PBEsol+U predicts that HfVS4 [Pc] has a net spin moment of 0.18 Bohr magnetons per atom.
PBE gives a (11-20)-oriented trigonal PtSeTe surface [P3m1] (t_film = 3.9 Å) a surface energy σ of 0.44 J/m^2.
PBE predicts that FeNi2 [I4/mmm] has a volume per atom of 11.2 Å³/atom.
PBEsol gives a (11-20)-oriented trigonal Sb2SrZn2 surface [P-3m1] (t_film = 9.1 Å) an IP of 3.87 eV.
MACE-MPA-0 (machine-learned potential) predicts that a neutral N-on-C antisite defect in rhombohedral CN3NbTi3 [R3m] (32 atoms per supercell, pure elements as reference) has a ΔEf of -1.41 eV.
PET-OMat-S (machine-learned potential) gives hexagonal AlNb [P-6m2] a volume per atom of 17.5 Å³/atom.
LDA predicts that a freestanding sheet of monoclinic Se4SnTa [P2/m] (layer count 2) has a WF of 5.67 eV.
PBE predicts that Ga4As3P [P-43m] has a volume per atom of 23.0 Å³/atom.
LAK predicts that hexagonal molybdenum monophosphide [P6_3/mmc] has an electronic DOS in a window of about ±0.4 eV centered on the Fermi energy of 0.404 states/eV per atom.
PBE+D3(BJ) gives a neutral Sb-on-Te antisite (3-fold site) in Sb2Te3 [R-3m] (35-atom cell, Te-rich) a ΔEf of 0.86 eV.
PBEsol gives monoclinic CGe3Si3Sn [Cm] a lowest zone-centre optic mode frequency (negative when imaginary) of 72.18 cm-1.
PBE gives W3Ru3AlSi2 [P-62m] a calculated E_gap of 0.00 eV.
vdW-DF-C09 gives tetragonal Al2AsP [P-4m2] a highest Γ-point phonon frequency of the simulation cell of 418.3 cm-1 and an enthalpy of mixing ΔH_mix from the F-43m end members AlP and AlAs of 6.763 meV per atom.
PBE0@PBE predicts that the (110) surface of SiO2 [I-4] (6.3 Å film) has an IP of 9.94 eV. When SiO2 (amorphous) is measured, the ionisation energy is 9.4 eV.
PBE gives Se at the F position in hexagonal AsFH4 [P6_3mc] (1-in-6 replacement) (remark: doubtful) a maximum spin magnetic moment on a single atom of 0.098 Bohr magnetons.
PET-OMAD-S (machine-learned potential) predicts that orthorhombic Cr2LiNa3O8 [Amm2] has a bulk modulus B of 39 GPa.
MACE-MPA-0 (machine-learned potential) gives a (100)-oriented orthorhombic NiSiTi surface (t_film = 12.3 Å) a surface energy σ of 2.66 J/m^2.
PBE predicts that a sheet of Ge2SSe [P21/m] (2 layers) has a CBM depth below vacuum of 3.47 eV.
r2SCAN predicts that N at the O position (4-fold site) in m-hafnium(IV) oxide (1-in-16 replacement) has an a of 5.082 angstrom, a b of 5.184 angstrom, a c-axis lattice parameter of 5.301 angstrom, a mean dopant–neighbour distance over the 4 closest atoms of 2.229 angstrom and a relative change in mean atomic volume of 0.956 %.
HSE06@PBE predicts that NaLiGa2Te4 [I-4] has a calculated E_gap of 2.38 eV.
r2SCAN gives Ba5SrGaBiO2 [Pmm2] an avg. distance from Sr to its 2 NNs of 2.666 angstrom.
revPBE+D3(BJ) gives a neutral As-on-Ga antisite (next to 1 As and 3 Sb) in CuPt-ordered Ga2AsSb [R3m] (28-atom cell, from the pure elements) (remark: doubtful: it includes the strain energy of another functional's geometry) a ΔEf of 1.61 eV.
revPBE predicts that Co substituting for Al in Sc3InAlN5 [R3m] (1 in 4) (remark: doubtful: it includes the strain energy of another functional's geometry) has a ΔE_sub of 2.81 eV.
revPBE gives orthorhombic Mo2RuW3 [Amm2] (remark: doubtful: it includes the strain energy of another functional's geometry) an enthalpy of mixing ΔH_mix from the Amm2 end members WMo and WRu of 84.44 meV per atom.